Task: estimate the HISS result for VNb₃P₄ (space group #156).
Answer: theoretical bandgap energy 0.00 eV

Q: What does r2SCANh give for ScInS2 (space group R3m)?
A: The theoretical bandgap energy is 1.03 eV.

Task: estimate the DFT-HSE06 result for InPd₅Se (space group #123).
Answer: theoretical bandgap energy 0.00 eV

Task: estimate the DFT (LDA) result for ordered ZnGeP₁.₅Sb₀.₅ (space group #5).
Answer: theoretical bandgap energy 0.55 eV

Q: What does DFT-HSE06 give for In2Ga4AlAsSb6 (space group Cm)?
A: The theoretical bandgap energy is 0.65 eV.

Q: What does DD-RSH-CAM give for ordered K₀.₅Li₀.₅TlO (space group #8)?
A: The theoretical bandgap energy is 2.66 eV.

Q: What does DFT-r2SCAN give for La₂TeSeH₂ (space group #187)?
A: The theoretical bandgap energy is 2.10 eV.

Q: What does DFT-HSE06 give for Hf4CN3 (space group Cmmm)?
A: The theoretical bandgap energy is 0.00 eV.

Q: What does DSH give for ThLi₂Rb₂O₄ (space group #12) (+0.75% (010) biaxial strain)?
A: The theoretical bandgap energy is 6.82 eV.

Q: What does DFT-HSE06 give for PdKRbBr₄ (space group #47)?
A: The theoretical bandgap energy is 2.64 eV.

Q: What does HSE12s give for ordered Hf₀.₅Zr₀.₅SnAs (space group #99)?
A: The theoretical bandgap energy is 0.00 eV.

Task: estimate the DFT-HSE06 result for InNaCs₂I₄ (space group #10).
Answer: theoretical bandgap energy 3.43 eV

Q: What does r2SCAN+SOC give for ordered W₀.₅Mo₀.₅ (space group #12) (in the TaMo lattice)?
A: The theoretical bandgap energy is 0.00 eV.

Task: estimate the vdW-DF3-opt1 result for Ta2Nb4C3 (space group P-3m1).
Answer: theoretical bandgap energy 0.00 eV

Q: What does OFR2 give for BaAuNaSe₂ (space group #13) (in the NaAuPbSe₂ lattice)?
A: The theoretical bandgap energy is 1.91 eV.

Q: What does rev-vdW-DF2 give for Al₂Ga₂N₃P (space group #156) (+1.6% (0001) biaxial strain, out-of-plane dimension fixed)?
A: The theoretical bandgap energy is 0.00 eV.